First-principles data

With r²SCAN, we obtain for indium replacing tin (InSn) in Cu2Sn (P4/nmm, #129) (1/8 substitution) a lattice parameter a of 3.888 Å, a unit cell dimension c of 6.217 Å, a mean dopant-site bond length (CN = 9) of 2.759 Å and a volumetric strain based on volume per atom of -0.188 %.
Calculations on CaLaZnIn (F-43m, #216) with r²SCAN yield a lattice parameter a of 7.646 Å.